We ran DD-PBE0 on substitutional N at the O site in low-density amorphous InGaZnO4 (ρ = 5.53 g/cm³) (n-type limit (EF at the CBM), chemical potentials set by ½N2 and ½O2, original first shell of the O site: Ga at 1.88 Å, Zn at 1.96, 2.03 and 2.12 Å) (remark: a learned potential made the glass; not checked against measurements, and a related check on crystals missed; one site in one model) and found that its defect formation energy E^f[X^q] for q = -1 is 3.07 eV.